Simulation summary

## cubic perovskite LaAlO3, uniaxially strained by +1% along [110]
DFT (PBE) results
min. optical phonon freq. at Γ (imag. as negative): 121.9 cm-1

## In2GaN3 (P-3m1), +1.5% biaxial strain parallel to (10-10)
GFN1-xTB (tight binding) results
min. optical phonon freq. at Γ (imag. as negative): 80.00 cm-1

## MgCdTe2 (P-4m2)
DFT (PBE) results
min. optical phonon freq. at Γ (imag. as negative): 44.28 cm-1
orientationally averaged electronic relative permittivity εr,∞: 6.887
orientationally averaged refractive index in the long-wavelength limit: 2.624

## YInN2 (I41/amd)
PET-OMat-S+D3(BJ) (machine-learned potential) results
min. optical phonon freq. at Γ (imag. as negative): 123.9 cm-1